Calculated properties

* CaCdCu4O6 (Pmm2): SCAN (remark: doubtful: it includes the strain energy of another functional's geometry) energy of mixing ΔE_mix (reference states: CaCu2O3 and CdCu2O3, both in space group Pmmn) 1.422 meV/atom